compound & symmetry & case & functional & e²qQ/h for ⁶⁹Ga [MHz] & net unpaired spin inside the atomic Voronoi polyhedron [electrons] \\
\hline
wurtzite GaN & P6_3mc & Ga-site Zn, charge 0, spin 1/2, about Cs symmetry, nucleus: Ga with 4 N at 1.92 to 1.96 Å, 3.28 Å from the atom with the most spin & PBEsol on HSE06 geometries & -7.63 & 0.001 \\